Calculated properties

monoclinic hafnium(IV) oxide, H_i–N_i center, charge +1, spin 1/2, about C1 symmetry, nucleus: O with 4 Hf at 2.15 to 2.27 Å, 2.58 Å from the atom with the most spin | r²SCAN on HSE06 geometries (remark: this charge is never the stable one) | electric quadrupole interaction constant eQV_zz/h of O-17: -0.72 MHz | spin-up minus spin-down electron count in the atom's Voronoi cell: 0.040 electrons
CF2 on the bare (010) surface of orthorhombic NiSi (Pnma, b the shortest lattice parameter), 0.89 intact molecules per nm² | r²SCAN+rVV10 (remark: the thin slab distorts; the surface is metastable, as it has a lower form; at best metastable, as a reacted form is lower in r2SCAN+rVV10; a bond of the surface opens) | deformation energy of the substrate: 0.25 eV | E_def(adsorbate): 0.26 eV | interaction energy of the deformed adsorbate and surface: -3.29 eV | E_c^nl contribution to E_ads: -0.21 eV | ΔZPE of adsorption: 0.07 eV | largest harmonic wavenumber of the adsorbed species: 1069 cm^-1